Na15W4O20 (space group P-1) | r2SCANh | formation energy per atom -2.1 eV per atom
KSc4As3Te2 (space group P6_3/mmc) | r2SCAN | formation energy per atom -1.5 eV per atom
Sr3LaSbTe3 (space group P4/mmm) | r2SCAN+rVV10 | formation energy per atom -1.8 eV per atom
TlAgCd2As2S6 (space group I-42m) | r2SCAN+rVV10 | formation energy per atom -0.4 eV per atom